Computed values

Tungsten on the indium site (WIn) in bixbyite indium(III) oxide (Ia$\bar{3}$, no. 206) (charge +3, on the In site with 6 O at 2.13 to 2.23 Å) was studied in r²SCAN (remark: such values missed their lab check, which had only other elements), where its initial-state ΔE$_{B}$(In 3d) w.r.t. perfect crystal (avg. of 4 atoms at r = 3.4 Å from defect center, lower-valued of 2 site types at this r) equals 1.15 eV, its mean In 3d BE shift vs. defect-free bulk in the initial-state approximation (2 atoms 3.4 Å from the defect centre, higher-valued of 2 groups at this distance) equals 1.25 eV and its initial-state ΔBE(In 3d) vs. defect-free crystal (single atom at r = 3.9 Å from defect center) equals 1.03 eV.